First-principles data

Formula & Case & Method & Remark & C_Q(¹⁷O) [MHz] \\
\hline
amorphous InGaZnO4 & O atom (bonded to 1 In, 1 Ga and 1 Zn at 1.84 to 2.19 Å), defect-free, quenched sample 2 & LAK on r2SCAN geometries & such values missed their lab check; a learned potential made the glass & 4.45 \\